Relaxed structures from a DFT study of these cases:
- a Zn vacancy with added H near the interface of amorphous Al2O3 on ZnO(11-20)
- a Zn vacancy near the interface of amorphous Al2O3 on ZnO(11-20)

They can include metastable forms and reference structures, such as a clean host or a free molecule. Learned potentials proposed many of the starting structures, and made any amorphous part.

A periodic cell (Al50O139Zn63, charge +3, net moment 1 μB), relaxed in r2SCAN:
252
Lattice="11.2082 0 0 0 10.4233 0 0 0 24.4161" pbc="T T T"
Zn 7.561 2.561 0.308
O 3.951 7.157 0.529
O 9.631 1.746 0.585
Zn 3.832 5.158 0.62
O 7.571 10.053 0.617
Zn 9.563 10.196 0.579
Zn 1.883 2.611 0.798
O 1.883 4.61 0.772
O 9.474 7.253 0.842
Zn 1.998 7.904 0.762
Zn 7.653 7.939 0.834
O 2.01 9.802 0.829
Zn 3.755 0.068 0.936
O 3.797 2.072 0.858
O 7.623 4.468 0.876
Zn 9.352 5.233 0.92
O 6.716 2.066 2.216
Zn 6.72 0.11 2.32
Zn 10.346 2.524 2.252
O 4.743 4.654 2.297
Zn 6.623 5.226 2.306
Zn 4.819 7.807 2.262
O 10.378 9.774 2.337
O 1.028 1.961 2.381
Zn 4.877 2.684 2.407
O 10.418 4.522 2.376
O 1.128 7.188 2.431
O 6.684 7.196 2.363
Zn 10.483 7.816 2.425
O 4.872 9.795 2.358
Zn 1.029 10.4 2.352
Zn 1.046 5.237 2.467
O 3.896 1.975 3.949
O 9.466 1.968 3.916
Zn 7.608 2.618 3.867
O 7.588 4.601 3.92
O 3.913 7.217 3.922
O 7.607 9.794 3.92
Zn 2.021 2.582 3.963
O 2.025 4.56 4.003
Zn 3.867 5.242 3.958
Zn 9.469 5.179 3.99
O 9.483 7.157 3.99
Zn 2.048 7.844 4.02
Zn 7.621 7.814 3.979
O 2.023 9.812 3.978
Zn 3.895 10.417 3.965
Zn 9.474 10.416 3.95
O 6.697 1.964 5.499
Zn 10.424 2.579 5.523
O 1.079 1.958 5.572
Zn 4.832 2.599 5.564
O 4.818 4.58 5.552
O 10.427 4.557 5.579
Zn 1.082 5.193 5.612
Zn 6.679 5.213 5.552
O 1.094 7.171 5.611
O 6.691 7.185 5.596
Zn 4.826 7.813 5.575
Zn 10.431 7.791 5.59
O 4.825 9.79 5.572
O 10.418 9.771 5.565
Zn 1.075 10.41 5.581
Zn 6.693 10.407 5.551
O 9.502 1.93 7.14
Zn 7.641 2.567 7.114
O 7.639 4.546 7.128
O 3.9 1.947 7.16
Zn 2.039 2.578 7.167
O 2.031 4.551 7.203
Zn 3.89 5.193 7.183
Zn 9.505 5.167 7.212
O 9.498 7.147 7.2
O 3.904 7.165 7.195
Zn 2.038 7.787 7.223
Zn 7.633 7.783 7.221
O 2.023 9.765 7.177
O 7.642 9.76 7.157
Zn 3.893 10.396 7.212
Zn 9.499 10.383 7.195
O 6.725 1.913 8.727
Zn 6.695 5.164 8.739
O 4.914 9.695 8.664
O 1.102 1.932 8.778
Zn 10.439 2.533 8.752
Zn 4.863 2.556 8.767
O 10.446 4.506 8.81
O 4.836 4.558 8.78
Zn 1.107 5.137 8.84
O 1.126 7.113 8.841
O 6.7 7.134 8.839
Zn 4.827 7.792 8.846
Zn 10.472 7.75 8.795
O 10.423 9.729 8.812
Zn 1.08 10.39 8.777
Zn 6.698 10.365 8.788
O 9.514 1.81 10.344
Zn 2.122 2.523 10.337
Zn 7.672 2.535 10.311
O 7.647 4.508 10.309
O 3.976 2.15 10.391
Zn 3.925 5.101 10.444
O 9.533 7.078 10.384
Zn 2.118 7.766 10.421
O 1.744 9.631 10.373
O 7.647 9.663 10.362
O 2.027 4.535 10.459
Zn 9.521 5.091 10.454
O 3.963 7.12 10.469
Zn 7.656 7.687 10.457
Zn 9.524 10.242 10.512
Zn 10.521 2.384 11.883
O 1.196 1.828 11.991
O 6.804 1.835 11.985
O 10.503 4.345 12.047
Zn 6.782 5.094 11.996
Zn 10.448 7.615 12.032
Zn 6.776 10.244 12.011
Zn 4.882 2.402 12.056
O 4.899 4.506 12.098
Zn 1.125 5.135 12.141
Zn 4.851 7.805 12.124
Zn 1.096 10.243 12.093
O 1.188 7.149 12.174
O 6.723 7.089 12.233
O 10.41 9.595 12.201
O 4.99 9.722 12.472
O 7.993 4.133 13.129
O 9.208 6.537 13.182
O 2.52 9.425 13.165
O 7.95 9.354 13.319
O 9.355 1.55 13.386
O 3.639 1.661 13.391
Al 7.785 2.43 13.361
Al 2.098 2.471 13.412
O 2.438 4.228 13.382
O 3.721 6.788 13.406
Al 2.243 7.746 13.519
Al 9.64 4.842 13.604
Al 4.013 5.038 13.584
Al 7.84 7.596 13.577
Al 9.588 9.959 13.909
Al 3.808 10.402 13.911
O 0.217 5.554 14.286
O 0.744 2.822 14.471
O 11.159 0.265 14.57
O 6.812 1.944 14.742
O 5.349 9.989 14.662
Al 10.461 1.956 14.815
O 9.939 8.357 14.824
O 4.905 4.201 14.855
O 9.6 3.696 15.016
Al 11.124 7.063 15.111
O 1.367 8.077 15.069
Al 1.327 4.411 15.232
Al 6.85 0.214 15.339
O 7.535 7.356 15.334
O 8.619 0.007 15.539
O 2.634 0.212 15.583
Al 1.047 9.813 15.643
O 2.774 5.522 15.694
Al 6.187 3.221 15.814
O 2.587 2.914 16.04
O 6.899 4.841 16.211
Al 3.809 4.178 16.303
O 4.988 7.669 16.33
Al 8.997 7.819 16.282
Al 6.352 6.523 16.406
O 10.209 1.853 16.584
O 10.312 6.648 16.617
Al 10.042 3.61 16.73
O 4.673 2.581 16.811
O 0.411 4.42 16.799
Al 3.181 1.379 16.892
Al 3.478 6.736 16.988
O 6.36 10.421 17.027
Al 9.537 0.231 17.084
O 11.182 9.759 17.181
O 7.127 2.697 17.32
O 4.572 5.335 17.491
Al 5.067 9.077 17.637
O 1.784 6.818 17.718
O 8.778 8.798 17.708
O 3.954 0.008 17.874
Al 7.412 4.553 17.892
Al 0.237 5.921 17.952
O 7.234 6.57 17.986
O 9.171 4.344 18.099
Al 7.023 1.186 18.21
O 3.934 7.847 18.448
O 2.17 1.541 18.453
O 8.705 0.774 18.586
Al 11.142 9.036 18.842
O 2.827 4.124 18.92
Al 7.638 8.072 18.879
Al 1.359 3.022 19.125
Al 4.53 4.537 19.101
O 10.743 7.305 19.1
O 6.195 9.099 19.145
Al 2.861 0.103 19.244
O 6.277 4.16 19.234
Al 2.397 7.628 19.169
O 0.392 4.72 19.329
O 1.665 9.216 19.33
O 10.896 2.358 19.376
Al 9.989 3.925 19.701
O 6.31 1.447 19.905
Al 9.703 1.252 20.09
O 10.406 9.942 20.185
O 8.667 2.771 20.329
Al 6.984 3.107 20.508
O 2.188 6.604 20.5
O 8.197 7.706 20.505
Al 5.76 10.232 20.462
Al 9.855 6.949 20.606
Al 2.37 4.78 20.72
O 3.955 10.281 20.683
O 4.223 4.731 20.838
O 1.772 3.037 20.902
O 9.517 5.22 20.869
O 6.908 4.368 21.795
O 11.049 7.609 21.774
O 6.675 9.629 21.85
O 1.397 0.151 22.042
O 10.138 1.164 21.985
Al 10.889 9.918 21.957
Al 5.327 5.073 22.143
Al 7.131 7.766 22.122
Al 1.662 1.955 22.229
O 5.485 6.833 22.162
Al 1.623 7.076 22.156
Al 8.669 4.931 22.436
O 1.873 5.258 22.403
Al 3.156 10.098 22.354
O 2.946 8.256 22.55
O 3.32 1.567 22.74
O 8.475 6.741 22.808
O 8.773 3.315 23.138
Al 10.126 2.267 23.371
Al 4.595 7.907 23.418
O 10.168 9.204 23.442
O 0.679 2.752 23.521
O 4.685 4.16 23.544
Al 10.233 7.344 23.547
O 6.15 1.549 23.647
O 10.318 5.282 23.597
O 4.533 9.794 23.591
Al 6.376 10.137 23.614
Al 4.58 2.382 23.687
Al 0.864 5.06 23.788
O 6.414 8.234 23.827
O 0.875 6.968 23.929

A periodic cell (Al50O139Zn63, charge +4), relaxed in r2SCAN:
252
Lattice="11.2082 0 0 0 10.4233 0 0 0 24.4161" pbc="T T T"
Zn 7.54 2.644 0.283
O 3.948 7.165 0.546
O 9.616 1.741 0.614
Zn 3.83 5.162 0.63
O 7.563 10.04 0.627
Zn 9.551 10.202 0.587
Zn 1.871 2.616 0.816
O 7.585 4.531 0.821
O 1.879 4.623 0.813
Zn 2.005 7.911 0.782
Zn 7.644 7.929 0.838
Zn 3.765 0.075 0.937
O 3.786 2.074 0.868
Zn 9.328 5.232 0.917
O 9.464 7.259 0.855
O 2.019 9.803 0.871
O 6.709 2.074 2.228
Zn 6.721 0.126 2.314
Zn 10.336 2.536 2.254
O 4.739 4.661 2.314
Zn 6.631 5.218 2.296
Zn 4.825 7.811 2.265
O 10.382 9.775 2.347
O 1.02 1.969 2.412
Zn 4.875 2.694 2.404
O 10.409 4.529 2.385
O 6.682 7.199 2.378
Zn 10.48 7.817 2.424
O 4.875 9.799 2.367
Zn 1.022 10.415 2.369
Zn 1.034 5.24 2.495
O 1.125 7.194 2.451
Zn 9.476 0.003 3.948
O 9.465 1.975 3.929
Zn 7.611 2.636 3.862
O 7.587 4.609 3.942
O 3.913 7.226 3.93
O 7.614 9.8 3.914
Zn 3.901 0.003 3.962
O 3.897 1.983 3.958
Zn 2.027 2.594 3.974
O 2.031 4.57 4.025
Zn 9.463 5.186 3.991
Zn 3.873 5.251 3.964
O 9.487 7.166 4
Zn 7.627 7.818 3.977
Zn 2.053 7.852 4.028
O 2.03 9.82 3.988
O 6.705 1.971 5.505
Zn 10.433 2.59 5.523
Zn 6.707 10.415 5.542
O 1.087 1.965 5.582
Zn 4.845 2.605 5.562
O 4.825 4.584 5.554
O 10.436 4.565 5.58
Zn 1.088 5.2 5.629
Zn 6.687 5.217 5.562
O 1.102 7.179 5.618
O 6.701 7.191 5.598
Zn 4.842 7.824 5.569
Zn 10.441 7.798 5.591
O 4.84 9.798 5.559
O 10.435 9.778 5.552
Zn 1.087 10.418 5.591
O 9.517 1.936 7.139
Zn 7.66 2.57 7.117
O 7.654 4.546 7.133
O 7.673 9.763 7.125
O 3.915 1.941 7.155
Zn 2.058 2.577 7.174
O 2.045 4.548 7.211
Zn 3.902 5.198 7.186
Zn 9.517 5.17 7.215
O 9.512 7.148 7.195
O 3.914 7.166 7.173
Zn 2.055 7.789 7.229
Zn 7.651 7.79 7.218
O 2.052 9.767 7.168
Zn 3.922 10.386 7.216
Zn 9.525 10.388 7.189
O 4.951 9.674 8.637
O 6.749 1.901 8.725
Zn 4.898 2.545 8.749
O 4.872 4.557 8.743
O 1.124 1.914 8.767
Zn 10.465 2.525 8.755
O 10.461 4.497 8.798
Zn 6.717 5.166 8.75
O 1.14 7.103 8.823
O 6.727 7.131 8.826
Zn 4.842 7.786 8.834
Zn 10.497 7.757 8.79
O 10.468 9.73 8.772
Zn 6.719 10.345 8.768
Zn 1.138 10.363 8.806
Zn 1.116 5.135 8.853
O 9.54 1.808 10.337
Zn 2.123 2.518 10.336
Zn 7.696 2.515 10.326
O 7.673 4.49 10.301
O 7.737 9.658 10.283
O 3.998 2.336 10.383
Zn 3.933 4.999 10.44
O 3.961 7.026 10.392
O 9.577 7.066 10.368
Zn 2.14 7.733 10.429
Zn 7.703 7.687 10.44
O 1.84 9.6 10.364
O 2.006 4.539 10.469
Zn 9.549 5.08 10.461
Zn 9.597 10.24 10.484
O 1.214 1.78 11.945
Zn 10.544 2.359 11.9
Zn 6.831 10.221 11.934
O 6.815 1.822 11.99
Zn 4.922 2.509 12.049
O 10.534 4.323 12.027
Zn 6.805 5.083 11.996
Zn 10.49 7.615 12.032
Zn 4.874 7.725 12.009
O 5.029 9.646 12.025
O 4.92 4.554 12.131
O 10.483 9.602 12.15
Zn 1.182 10.198 12.067
Zn 1.151 5.137 12.196
O 6.757 7.067 12.172
O 1.232 7.165 12.214
O 8.02 4.104 13.096
O 9.22 6.5 13.119
O 8.027 9.309 13.177
O 2.612 9.453 13.201
O 3.681 1.614 13.289
O 9.348 1.513 13.386
Al 2.117 2.408 13.368
Al 7.787 2.411 13.387
O 2.471 4.168 13.357
O 3.767 6.808 13.381
Al 4.12 10.333 13.425
Al 7.871 7.577 13.521
Al 9.669 4.827 13.576
Al 3.995 5.051 13.642
Al 2.305 7.783 13.566
Al 9.608 9.953 13.842
O 0.231 5.525 14.279
O 0.734 2.791 14.389
O 5.419 9.993 14.526
O 11.127 0.244 14.579
O 9.974 8.332 14.701
O 6.841 1.944 14.785
Al 10.478 1.935 14.804
O 4.871 4.123 14.853
O 9.579 3.681 14.982
Al 11.157 7.058 15.088
O 1.383 8.11 15.091
Al 1.33 4.327 15.261
O 7.555 7.373 15.283
Al 6.799 0.213 15.361
O 8.569 10.283 15.531
O 2.806 5.539 15.607
Al 0.987 9.838 15.712
O 2.399 0.404 15.842
Al 6.143 3.182 15.871
O 6.832 4.847 16.209
Al 9.004 7.962 16.19
O 2.36 3.108 16.308
Al 3.792 4.131 16.312
O 4.994 7.662 16.338
Al 6.387 6.557 16.369
O 10.12 1.833 16.559
O 10.286 6.741 16.586
Al 9.904 3.583 16.719
O 0.244 4.492 16.721
O 4.661 2.578 16.841
O 6.325 0.021 17.049
Al 3.131 1.508 17.013
Al 3.458 6.716 16.963
Al 9.459 0.215 17.094
O 11.079 9.734 17.202
O 7.193 2.726 17.336
O 4.468 5.301 17.529
Al 5.021 9.08 17.642
O 1.742 6.761 17.695
O 8.71 8.787 17.705
O 3.925 0.02 17.9
Al 7.356 4.584 17.897
Al 0.141 5.964 17.913
O 7.171 6.546 17.997
O 9.119 4.376 18.102
Al 6.982 1.226 18.221
O 3.867 7.846 18.421
O 8.662 0.766 18.608
O 2.185 1.563 18.628
Al 7.592 8.044 18.871
Al 11.096 9.034 18.862
O 2.796 4.119 19.075
Al 4.508 4.53 19.13
O 10.703 7.299 19.111
Al 2.337 7.579 19.148
O 6.151 9.073 19.149
Al 1.329 3.025 19.222
O 6.248 4.152 19.249
O 0.322 4.694 19.213
Al 2.839 0.057 19.272
O 1.623 9.18 19.331
O 10.866 2.35 19.399
Al 9.937 3.913 19.681
O 6.277 1.449 19.92
Al 9.672 1.243 20.112
O 10.37 9.935 20.207
O 8.638 2.763 20.335
Al 6.959 3.106 20.52
O 2.142 6.577 20.513
O 8.168 7.69 20.5
Al 5.744 10.221 20.458
Al 9.829 6.949 20.628
O 3.946 10.247 20.701
Al 2.432 4.784 20.834
O 4.257 4.734 20.888
O 9.544 5.208 20.882
O 1.666 3.116 21.011
O 6.928 4.37 21.812
O 11.042 7.621 21.785
O 6.669 9.631 21.853
O 10.136 1.161 22.004
Al 10.878 9.913 21.969
O 1.391 0.14 22.055
Al 7.133 7.772 22.117
Al 5.361 5.075 22.19
O 5.489 6.836 22.185
Al 1.617 7.1 22.171
Al 1.638 1.94 22.269
Al 3.156 10.097 22.357
Al 8.685 4.925 22.452
O 1.944 5.306 22.497
O 2.947 8.259 22.567
O 3.315 1.572 22.737
O 8.495 6.754 22.797
O 8.794 3.311 23.149
Al 10.127 2.251 23.398
Al 4.594 7.911 23.429
O 10.155 9.211 23.458
O 0.678 2.699 23.585
O 4.695 4.158 23.575
O 10.333 5.295 23.61
Al 10.219 7.357 23.556
O 4.531 9.799 23.606
Al 6.376 10.147 23.612
O 6.146 1.555 23.663
Al 4.573 2.381 23.694
Al 0.874 5.121 23.839
O 6.416 8.238 23.834
O 0.859 7.007 23.958

A periodic cell (Al50O139Zn63, charge +1, net moment 1 μB), relaxed in r2SCAN:
252
Lattice="11.2082 0 0 0 10.4233 0 0 0 24.4161" pbc="T T T"
Zn 7.526 2.699 0.248
O 3.929 7.163 0.516
O 9.639 1.734 0.584
Zn 3.807 5.162 0.612
O 7.54 10.055 0.611
Zn 9.532 10.202 0.59
O 7.53 4.612 0.691
O 3.763 2.086 0.846
Zn 1.842 2.618 0.777
O 1.846 4.625 0.753
O 9.452 7.289 0.845
Zn 1.981 7.924 0.771
Zn 7.618 7.944 0.837
O 1.978 9.824 0.796
Zn 3.725 0.081 0.934
Zn 9.281 5.258 0.939
O 6.696 2.096 2.188
Zn 10.315 2.532 2.243
Zn 6.614 5.216 2.239
Zn 6.702 0.144 2.312
O 4.706 4.662 2.28
Zn 4.802 7.816 2.254
O 4.853 9.805 2.341
O 10.353 9.782 2.349
Zn 1.002 10.414 2.334
O 1.006 1.976 2.375
Zn 4.858 2.698 2.392
O 10.38 4.529 2.371
O 1.1 7.19 2.421
O 6.656 7.214 2.364
Zn 10.456 7.826 2.437
Zn 1.005 5.238 2.459
Zn 7.579 2.645 3.846
Zn 9.432 0.005 3.95
O 3.875 1.979 3.942
O 9.436 1.979 3.916
O 7.549 4.616 3.914
Zn 3.837 5.256 3.928
O 3.88 7.232 3.908
O 7.565 9.811 3.928
Zn 3.869 10.42 3.939
Zn 1.998 2.587 3.956
O 1.996 4.566 3.993
Zn 9.421 5.185 3.983
O 9.447 7.165 3.995
Zn 7.586 7.826 3.973
Zn 2.012 7.855 4.013
O 1.994 9.823 3.973
O 6.675 1.982 5.508
Zn 4.815 2.62 5.544
Zn 10.393 2.588 5.521
O 4.789 4.594 5.521
Zn 6.653 5.23 5.533
Zn 4.8 7.824 5.55
Zn 6.664 0.007 5.565
O 1.051 1.959 5.564
O 10.393 4.564 5.58
Zn 1.043 5.199 5.593
O 1.053 7.176 5.599
O 6.661 7.208 5.61
Zn 10.386 7.791 5.598
O 4.792 9.801 5.574
O 10.365 9.772 5.572
Zn 1.014 10.41 5.561
Zn 3.75 0.034 7.072
Zn 7.636 2.612 7.097
O 7.62 4.58 7.123
Zn 3.836 5.161 7.131
O 9.478 1.936 7.151
O 3.877 1.991 7.172
Zn 1.984 2.582 7.169
O 1.981 4.55 7.198
Zn 9.489 5.187 7.21
O 3.856 7.173 7.166
O 9.456 7.165 7.222
Zn 1.978 7.783 7.221
Zn 7.592 7.8 7.229
O 1.957 9.759 7.176
O 7.573 9.783 7.21
Zn 9.467 10.386 7.204
O 4.849 4.637 8.725
O 4.891 10.172 8.743
O 1.064 1.901 8.773
O 6.751 2.007 8.769
Zn 10.403 2.523 8.775
Zn 4.871 2.59 8.758
O 10.38 4.498 8.827
Zn 1.047 5.134 8.834
Zn 6.732 5.153 8.756
O 1.07 7.102 8.826
Zn 10.436 7.775 8.815
Zn 1.024 10.341 8.823
Zn 6.901 0.067 8.884
O 6.685 7.163 8.891
Zn 4.748 7.346 8.856
O 10.311 9.743 8.859
O 4.528 9.256 9.656
Zn 2.071 2.488 10.318
O 9.493 1.815 10.402
Zn 7.67 2.56 10.395
O 7.652 4.527 10.355
O 9.517 7.109 10.437
Zn 2.094 7.74 10.401
O 1.805 9.6 10.364
O 3.989 2.566 10.47
O 1.88 4.504 10.464
Zn 3.845 4.746 10.463
Zn 9.539 5.112 10.498
O 3.826 6.82 10.479
Zn 7.658 7.762 10.479
O 7.541 9.738 10.546
Zn 9.519 10.245 10.6
Zn 10.536 2.391 11.923
O 1.199 1.783 11.973
Zn 4.866 7.131 12.014
O 6.771 1.854 12.089
O 10.515 4.35 12.088
Zn 6.834 5.055 12.051
Zn 10.484 7.631 12.068
Zn 1.225 10.206 12.053
Zn 4.881 2.533 12.177
Zn 1.137 5.163 12.177
O 10.492 9.608 12.239
O 4.931 4.646 12.251
O 6.752 7.094 12.257
O 1.226 7.185 12.265
Zn 6.752 10.284 12.294
O 2.795 9.445 13.134
O 8.047 4.136 13.174
O 9.25 6.513 13.211
O 2.466 4.209 13.313
O 8.064 9.274 13.285
O 9.345 1.529 13.426
O 3.612 1.687 13.418
Al 2.058 2.496 13.37
Al 7.802 2.457 13.457
O 3.763 6.795 13.542
Al 2.336 7.813 13.538
Al 7.888 7.554 13.599
Al 9.707 4.831 13.673
Al 3.954 5.031 13.782
Al 9.649 9.938 13.923
Al 3.78 0.093 14.129
O 5.53 10.14 14.121
O 0.673 2.838 14.377
O 0.247 5.51 14.381
O 11.195 0.272 14.617
O 6.831 1.98 14.831
Al 10.454 1.953 14.846
O 10.012 8.341 14.839
O 4.898 4.112 14.938
O 9.576 3.675 15.084
O 1.438 8.137 15.08
Al 0.009 7.058 15.154
Al 6.825 0.225 15.286
O 7.561 7.343 15.348
Al 1.307 4.276 15.381
O 8.597 10.383 15.522
O 2.693 0.241 15.631
O 2.809 5.479 15.662
Al 1.063 9.84 15.709
Al 6.184 3.2 15.966
O 2.454 2.975 16.102
O 6.883 4.857 16.262
O 4.997 7.703 16.306
Al 9.037 7.809 16.273
Al 3.793 4.078 16.381
Al 6.354 6.537 16.434
O 10.19 1.805 16.608
O 10.351 6.666 16.64
Al 9.963 3.553 16.814
O 0.337 4.368 16.906
O 6.299 0.029 16.955
Al 3.206 1.514 16.96
O 4.724 2.598 16.979
Al 3.474 6.708 16.965
Al 9.495 0.189 17.095
O 11.18 9.745 17.2
O 7.318 2.739 17.35
O 4.553 5.346 17.508
Al 5.042 9.097 17.643
O 1.765 6.773 17.708
O 8.783 8.798 17.687
O 3.938 0.03 17.89
Al 7.435 4.572 17.933
Al 0.193 5.893 18
O 7.221 6.603 18.009
Al 7.003 1.23 18.181
O 9.201 4.443 18.167
O 3.909 7.857 18.406
O 2.138 1.533 18.479
O 8.661 0.728 18.599
O 2.804 4.107 18.892
Al 7.633 8.106 18.873
Al 11.127 9.014 18.857
Al 1.331 3.02 19.116
Al 4.515 4.501 19.094
O 10.71 7.289 19.128
Al 2.385 7.614 19.142
O 6.186 9.136 19.117
O 6.271 4.17 19.243
Al 2.84 0.097 19.252
O 10.86 2.38 19.346
O 1.653 9.198 19.314
O 0.416 4.739 19.432
Al 9.981 3.945 19.763
O 6.287 1.468 19.887
Al 9.68 1.252 20.079
O 10.396 9.944 20.168
O 8.651 2.771 20.311
Al 6.978 3.12 20.522
O 2.193 6.623 20.492
O 8.173 7.74 20.497
Al 5.747 10.26 20.452
Al 2.302 4.786 20.689
Al 9.81 6.958 20.651
O 3.944 10.277 20.679
O 4.18 4.727 20.822
O 1.756 3.017 20.889
O 9.487 5.23 20.916
O 6.878 4.37 21.809
O 11.041 7.662 21.763
O 6.655 9.649 21.839
Al 10.877 9.899 21.947
O 1.387 0.135 22.011
O 10.136 1.152 21.959
Al 5.292 5.074 22.128
O 5.465 6.836 22.144
Al 1.606 7.095 22.143
Al 7.109 7.783 22.121
Al 1.64 1.939 22.217
O 1.801 5.269 22.372
Al 3.144 10.097 22.355
Al 8.65 4.936 22.512
O 2.939 8.259 22.538
O 3.298 1.558 22.727
O 8.484 6.79 22.778
O 8.787 3.291 23.103
Al 10.108 2.241 23.365
Al 4.582 7.912 23.412
O 10.148 9.223 23.443
O 0.663 2.716 23.509
O 4.622 4.164 23.517
O 6.12 1.568 23.626
O 10.288 5.324 23.607
Al 10.209 7.368 23.563
O 4.517 9.798 23.587
Al 6.357 10.159 23.613
Al 4.548 2.388 23.676
Al 0.828 5.111 23.789
O 6.394 8.242 23.808
O 0.863 7 23.915
